Computed values

trigonal PbSi3Ge4 in No. 156
functional: PBE
N(E) within ~0.2 eV of E_F: 0.102 states/eV per atom

defect chalcopyrite HgGa2S4, uniaxially strained by +2% along [001], zero transverse strain
functional: PBE+D3(BJ)
m_e*: 0.20 m0

cubic MoAl2 in No. 225
functional: LDA
remark: doubtful
cell volume per atom: 17.9 Å^3/atom

rhombohedral YGaN2 in No. 166
functional: PET-OMAD-S+D3(BJ) (machine-learned potential)
remark: doubtful: the cell is unstable against strain in DFT
G_H: 50.44 GPa
Young's modulus (Voigt–Reuss–Hill average): 138.5 GPa
elastic modulus C11: 306.6 GPa
elastic modulus C12: 143.6 GPa
elastic modulus C13: 96.94 GPa
elastic modulus C33: 342.9 GPa

orthorhombic Mn5FeSn2 in No. 38, (010) biaxial strain, ε = -1.2%
functional: r²SCAN
magnetic moment per atom: 2.13 μB/atom

rhombohedral In2Al3P3As2 in No. 160
functional: PBEsol
unit cell dimension a: 4.045 Å
c lattice constant: 49.43 Å
crystallographic density D_x: 3.936 g/cc
avg. NN distance r_NN: 2.412 Å
min. As–1NN distance: 2.467 Å
longest As–X distance (X = first-shell neighbor): 2.627 Å

zinc-blende CdSe
functional: revPBE+D3(BJ)
G_H: 12.42 GPa
Young's modulus (Voigt–Reuss–Hill average): 34.51 GPa
elastic modulus C11: 61.04 GPa
elastic modulus C12: 47.77 GPa
elastic modulus C44: 18.86 GPa
experiment: CdSe (F-43m): Young's modulus 53 GPa (film, on GaSb (211)B substrate, nanoindentation); CdSe (P63mc): shear modulus 15 GPa (polycrystal, 298 K)

hexagonal Sc2GaAlO6 in No. 187
functional: SevenNet-0 (machine-learned potential)
wavenumber of the lowest-lying optical phonon at the Brillouin zone centre (negative if imaginary): 120.8 cm-1